Calculated properties

Within r²SCAN+D3(BJ), an ultrathin sheet of NiGa2S4 (space group P-3m1) (1 monolayer) (remark: not the ground state) is found to have an electron affinity of 3.68 eV.
Within EAM (force field), NiCu4 (space group C2/m) (remark: without LO-TO splitting) is found to have a top optical phonon of 252 cm-1.
Within GGA-PBE, the (010) face of Hf4CN3 (space group C2/m) (t_film = 8.1 Å) is found to have a work function of 3.39 eV.
Within GGA-PBE, a silver-for-cadmium substitution in ordered Cd0.5Zn0.5O (space group R3m) (substituted fraction x = 1/7) is found to have a net spin moment of the cell of 1.073 μB and a largest spin moment on one atom of 0.267 μB.
Within rev-vdW-DF2, a neutral S-on-W antisite in WMoS4 (space group P-3m1) (48-atom cell) is found to have a theoretical gap between filled and empty levels of 0.131 eV.
A boron-for-nitrogen substitution (site 2 of 3) in HfZrTiN3 (space group C2) (substituted fraction x = 1/15) was studied in r²SCAN, where its density of states within about 0.4 eV of the Fermi level equals 0.358 states/eV per atom.
Within GGA-PBE, a neutral hafnium-site vacancy (site 1 of 2) in ordered Hf0.75Zr0.25O2 (space group I-42m) (24-atom cell, chemical potentials of the pure elements) is found to have a defect formation energy of 16.50 eV.
Within PET-OMat-S (machine-learned potential), the (001) surface of LiSbS2 (space group C2/c) (10.9 Å film) is found to have a surface energy of 0.15 J/m2.
Within r²SCAN, siderite (FeCO3) (space group R-3c) is found to have a density of states within about 0.4 eV of the Fermi level of 0.514 states/eV per atom, a spin polarisation near the Fermi level of -100 % and a largest spin moment on one atom of 3.466 μB. Experiment gives it an ordered moment of 5 μB (calcite type, for Fe, neutron diffraction).
Within PET-OMAD-S (machine-learned potential), Zr5Al2C3 (space group R-3m) is found to have a bulk modulus of 124 GPa.
Within r²SCAN+rVV10, an ultrathin sheet of MoPI (space group P63mc) (4 layers thick) (remark: doubtful) is found to have a work function of 3.42 eV.
A sheet of ScGe2SbSe5 (space group P3m1) (1 layer) was studied in rev-vdW-DF2 (remark: doubtful), where its electron affinity equals 5.57 eV.
Within PBE+D3(BJ), an ultrathin sheet of TiMoS4 (space group Cm) (2 layers thick) is found to have a mean distance to the nearest neighbour of 2.399 Å, a height between the outermost atoms of 8.941 Å and a mean spacing of the layers of 5.850 Å.
In2ScGaZn2O8 (space group Pm) was studied in SevenNet-l3i5 (machine-learned potential), where its shear modulus (Hill average) equals 52.78 GPa, its Young's modulus (Hill average) equals 141.3 GPa, its highest zone-centre vibration of the computed cell equals 640.1 cm⁻¹ and its energy of mixing from InGaZnO4 and InScZnO4 in the R3m structure equals 0.077 meV/atom.
Within GGA-PBEsol, the (11-20) face of TaWN2 (space group P-6m2) (t_film = 8.7 Å) is found to have a density of states within about 0.2 eV of the Fermi level of 0.357 states/eV per atom.
Within HSE06+D3(BJ), the (11-20) face of ordered LiAgCl1.5Br0.5 (space group R3m) (t_film = 9.5 Å) is found to have an ionization energy of 7.17 eV.